DFT results

Formula; Case; Theory; Remark; Energy of the molecule beside the bond before it reacts (relative to the free gas and the empty glass) [eV]
silicon (amorphous, hydrogenated, 10 at.% H, cell formula H12Si108); reaction Si-H + H2O → Si-OH + H2 of one molecule with one Si-H bond, at one 1.5 Å bond picked as typical, with the attacked Si bonded to 2 H and 2 Si, and the leaving H to 1 Si; r2SCAN on r2SCAN+rVV10 geometries; "not checked against measurements; a learned potential made the glass; some cells of the glass have a lower form"; 0.19